We ran rev-vdW-DF2 with spin-orbit coupling on monolayer GaS on a polar monolayer of CuInP2S6 (√3×√3 on 1×1 cells, rotated by 30°, the polar layer strained to fit, the polar layer's dipole away from GaS, which lies on its side without the Cu) (remark: not checked against measurements) and found that its valence band maximum relative to the vacuum above (at 0.53 of the way from Γ to M in the supercell's folded zone) is -6.350 eV, its projected weight of the highest-energy valence band state on layer 1 from the bottom is 11 %, its projected weight of the highest-energy valence band state on layer 2 from the bottom is 89 %, its E_CBM at the supercell Γ point with the upper vacuum level set to zero is -5.108 eV, its layer 1 character of the conduction-band minimum (bottom layer = 1) is 97 % and its layer 2 character of the conduction-band minimum (bottom layer = 1) is 3 %.
We ran rev-vdW-DF2 with spin-orbit coupling on a 5-layer stack of BN in Ab Bc Ab Bc Ab stacking (stacking listed bottom to top, anions in uppercase) (remark: not checked against measurements) and found that its VBM at K relative to the vacuum level above is -6.036 eV, its projected weight of the highest-energy valence band state on layer 1 from the bottom is 48 %, its projected weight of the highest-energy valence band state on layer 2 from the bottom is 0.00 %, its projected weight of the highest-energy valence band state on layer 3 from the bottom is 4 %, its projected weight of the highest-energy valence band state on layer 4 from the bottom is 0.00 % and its projected weight of the highest-energy valence band state on layer 5 from the bottom is 48 %.
We ran HSE06 on r²SCAN+rVV10 geometries on a stack of WSe2, MoSe2 and WSe2 (bottom to top) in AbA BcB AbA stacking (sites lettered from the bottom, anions in capitals, strained to a common lattice) (remark: not checked against measurements) and found that its E_VBM(Γ) − E_vac (top side) is -5.364 eV, its projected weight of the highest-energy valence band state on layer 1 from the bottom is 24 %, its projected weight of the highest-energy valence band state on layer 2 from the bottom is 53 %, its projected weight of the highest-energy valence band state on layer 3 from the bottom is 24 %, its conduction band minimum at K relative to the top vacuum level is -3.752 eV and its layer 1 character of the conduction-band minimum (bottom layer = 1) is 0.00 %.
When a bilayer of WSSe (S-W-Se from the bottom) on MoSSe (Se-Mo-S from the bottom) in AbA BaB stacking (sites lettered from the bottom, anions in capitals, strained to a common lattice) is calculated with DFT-LDA (remark: not checked against measurements), the valence band edge referenced to the upper vacuum level is -4.758 eV and the conduction-band minimum (CBM) measured from the upper-surface vacuum level is -3.860 eV.
We ran rev-vdW-DF2 with spin-orbit coupling on the BN/Al2Se3 heterobilayer with polar α-In2Se3-type Al2Se3 (√7×√7 on √3×√3 cells, rotated by 11°, the polar layer strained to fit, the polar layer's dipole away from BN, which lies on its sixfold side) (remark: not checked against measurements) and found that its valence band maximum relative to the vacuum above (at K in the supercell's folded zone) is -6.015 eV, its projected weight of the highest-energy valence band state on layer 1 from the bottom is 1 %, its projected weight of the highest-energy valence band state on layer 2 from the bottom is 99 %, its E_CBM at the supercell Γ point with the upper vacuum level set to zero is -4.973 eV, its layer 1 character of the conduction-band minimum (bottom layer = 1) is 100 % and its layer 2 character of the conduction-band minimum (bottom layer = 1) is 0.00 %.
We ran r²SCAN+rVV10 on an AbA-BcB-stacked parallel H-MoTe2 bilayer (ε_biaxial = +1%, registry given bottom first, anions in caps) (remark: not checked against measurements) and found that its E_VBM(Γ) − E_vac (top side) is -5.039 eV, its projected weight of the highest-energy valence band state on layer 1 from the bottom is 47 %, its projected weight of the highest-energy valence band state on layer 2 from the bottom is 53 %, its conduction band minimum at K relative to the top vacuum level is -4.078 eV, its layer 1 character of the conduction-band minimum (bottom layer = 1) is 100 % and its layer 2 character of the conduction-band minimum (bottom layer = 1) is 0.00 %.
We ran HSE06 on r²SCAN+rVV10 geometries on a vdW trilayer of WS2 (AbA, bottom), MoS2 (CaC, middle) and WS2 (AbA, top) (stacking sequence read from the bottom up, capital letters denote anions, lattice-matched by strain) (remark: not checked against measurements) and found that its E_VBM(Γ) − E_vac (top side) is -5.746 eV, its projected weight of the highest-energy valence band state on layer 1 from the bottom is 27 %, its projected weight of the highest-energy valence band state on layer 2 from the bottom is 46 %, its projected weight of the highest-energy valence band state on layer 3 from the bottom is 27 %, its conduction band minimum at K relative to the top vacuum level is -4.258 eV and its layer 1 character of the conduction-band minimum (bottom layer = 1) is 0.00 %.
When a 0°-aligned WS2/WS2 bilayer (bottom layer AbA, top layer BcB) (ε_biaxial = -1%, registry given bottom first, anions in caps) is calculated with optB86b-vdW (remark: not checked against measurements), the valence band edge referenced to the upper vacuum level is -5.630 eV and the conduction-band minimum (CBM) measured from the upper-surface vacuum level is -4.123 eV.
When a stack of α-In2Se3 (fourfold side down), α-In2Se3 (fourfold side down) and α-In2Se3 (fourfold side up) (bottom to top) in AbBcA CaAbC BaCcB stacking (stacking listed bottom to top, anions in uppercase) is calculated with HSE06 on r²SCAN+rVV10 geometries (remark: not checked against measurements; rough, as the gap is nearly or fully closed), the VBM with respect to the top-side vacuum level (at 0.30 of the way from Γ to M) is -5.511 eV, the projected weight of the highest-energy valence band state on layer 1 from the bottom is 0.00 %, the projected weight of the highest-energy valence band state on layer 2 from the bottom is 46 %, the projected weight of the highest-energy valence band state on layer 3 from the bottom is 54 %, the EC(Γ) − E_vac,top is -5.370 eV and the layer 1 character of the conduction-band minimum (bottom layer = 1) is 93 %.
We ran rev-vdW-DF2 on a 5-layer stack of MoS2 in AbA BcB CaC AcA BaB stacking (stacking listed bottom to top, anions in uppercase) (remark: not checked against measurements) and found that its valence band edge referenced to the upper vacuum level is -5.493 eV and its conduction-band minimum (CBM) measured from the upper-surface vacuum level is -4.555 eV.
When a parallel bilayer of boron phosphide on WS2 in AbA Bc stacking (stacking sequence read from the bottom up, capital letters denote anions, lattice-matched by strain) is calculated with rev-vdW-DF2 (remark: not checked against measurements), the valence band edge referenced to the upper vacuum level is -5.311 eV and the conduction-band minimum (CBM) measured from the upper-surface vacuum level is -4.456 eV.
When a bilayer of PtSSe (S-Pt-Se from the bottom) on H-MoTe2 in AbA BcA stacking (stacking sequence read from the bottom up, capital letters denote anions, lattice-matched by strain) is calculated with optB86b-vdW (remark: not checked against measurements), the valence band edge referenced to the upper vacuum level is -4.858 eV and the conduction-band minimum (CBM) measured from the upper-surface vacuum level is -4.275 eV.
When ML SnSe (structure type: SnS) (+4% zigzag strain, transverse lattice parameter fixed, optimized from a polar starting geometry) is calculated with DFT (PBEsol) (remark: not checked against measurements; the polar form is unstable; another form is lower than the polar one), the valence band edge referenced to the upper vacuum level is -4.323 eV and the conduction-band minimum (CBM) measured from the upper-surface vacuum level is -3.777 eV.
When a van der Waals stack of 3 MoSe2 monolayers in an AbA–BaB–AbA arrangement (stacking listed bottom to top, anions in uppercase) is calculated with rev-vdW-DF2 with spin-orbit coupling (remark: not checked against measurements), the E_VBM(Γ) − E_vac (top side) is -5.266 eV, the projected weight of the highest-energy valence band state on layer 1 from the bottom is 20 %, the projected weight of the highest-energy valence band state on layer 2 from the bottom is 60 %, the projected weight of the highest-energy valence band state on layer 3 from the bottom is 20 %, the conduction-band minimum (CBM) located 0.56 of the way from Γ to K, measured from the upper-surface vacuum level is -4.279 eV and the layer 1 character of the conduction-band minimum (bottom layer = 1) is 24 %.
When a parallel bilayer of GaSe-type AlTe on InSe in AbbA CaaC stacking (stacking sequence read from the bottom up, capital letters denote anions, lattice-matched by strain) is calculated with optB86b-vdW (remark: not checked against measurements), the valence band edge referenced to the upper vacuum level is -5.365 eV and the conduction-band minimum (CBM) measured from the upper-surface vacuum level is -4.346 eV.
When ML NbOCl2 (structure type: NbOI2) (under -4% biaxial strain, relaxed from a polar initial structure) is calculated with PBEsol with spin-orbit coupling (remark: not checked against measurements; it has no polar well), the VBM at S relative to the vacuum level above is -5.884 eV and the EC(Γ) − E_vac,top is -5.292 eV.
When an anti-aligned PtS2-on-GaS bilayer in the AbbA BaC registry (stacking sequence read from the bottom up, capital letters denote anions, lattice-matched by strain) is calculated with optB86b-vdW (remark: not checked against measurements), the valence band edge referenced to the upper vacuum level is -6.207 eV and the conduction-band minimum (CBM) measured from the upper-surface vacuum level is -4.755 eV.
When a 5-layer stack of WSe2 in AbA BcB CaC BcB CbC stacking (stacking listed bottom to top, anions in uppercase) is calculated with r²SCAN+rVV10 (remark: not checked against measurements), the E_VBM(Γ) − E_vac (top side) is -5.047 eV, the projected weight of the highest-energy valence band state on layer 1 from the bottom is 4 %, the projected weight of the highest-energy valence band state on layer 2 from the bottom is 24 %, the projected weight of the highest-energy valence band state on layer 3 from the bottom is 43 %, the projected weight of the highest-energy valence band state on layer 4 from the bottom is 25 % and the projected weight of the highest-energy valence band state on layer 5 from the bottom is 4 %.
When the AbC AbC stacking configuration of the parallel HfS2-on-ZrS2 bilayer (stacking sequence read from the bottom up, capital letters denote anions, lattice-matched by strain) is calculated with optB86b-vdW (remark: not checked against measurements), the valence band edge referenced to the upper vacuum level is -6.474 eV and the conduction-band minimum (CBM) measured from the upper-surface vacuum level is -5.461 eV.
We ran r²SCAN+rVV10 on a 5-layer stack of GaS in AbbA BccB AbbA BccB AbbA stacking (stacking listed bottom to top, anions in uppercase) (remark: not checked against measurements) and found that its E_VBM(Γ) − E_vac (top side) is -5.914 eV, its projected weight of the highest-energy valence band state on layer 1 from the bottom is 8 %, its projected weight of the highest-energy valence band state on layer 2 from the bottom is 25 %, its projected weight of the highest-energy valence band state on layer 3 from the bottom is 34 %, its projected weight of the highest-energy valence band state on layer 4 from the bottom is 25 % and its projected weight of the highest-energy valence band state on layer 5 from the bottom is 8 %.
When ML GeSe (structure type: SnS) (under +2% biaxial strain, relaxed from a polar initial structure) is calculated with DFT-LDA (remark: not checked against measurements), the valence band edge referenced to the upper vacuum level is -4.756 eV and the conduction-band minimum (CBM) measured from the upper-surface vacuum level is -3.744 eV.
When an NbOI2-type monolayer of NbOBr2 (at +4% strain along the metal-oxygen chain axis with the other axis held, relaxed from a polar start) is calculated with HSE06 on r²SCAN+rVV10 geometries (remark: not checked against measurements), the valence band maximum relative to the vacuum above (at X) is -6.373 eV and the conduction band minimum at Y relative to the top vacuum level is -4.195 eV.
We ran optB86b-vdW on a parallel bilayer of InSe in AbbA BccB stacking (at -1% biaxial strain, sites lettered from the bottom, anions in capitals) (remark: not checked against measurements) and found that its valence band edge referenced to the upper vacuum level is -5.874 eV and its conduction-band minimum (CBM) measured from the upper-surface vacuum level is -4.688 eV.
We ran r²SCAN+rVV10 on an AbA CbC-stacked heterobilayer of Janus H-MoSTe (S-Mo-Te from bottom to top) on WSe2 (stacking sequence read from the bottom up, capital letters denote anions, lattice-matched by strain) (remark: not checked against measurements) and found that its E_VBM(Γ) − E_vac (top side) is -3.821 eV, its projected weight of the highest-energy valence band state on layer 1 from the bottom is 64 %, its projected weight of the highest-energy valence band state on layer 2 from the bottom is 36 %, its conduction-band minimum (CBM) located 0.56 of the way from Γ to K, measured from the upper-surface vacuum level is -3.333 eV, its layer 1 character of the conduction-band minimum (bottom layer = 1) is 2 % and its layer 2 character of the conduction-band minimum (bottom layer = 1) is 98 %.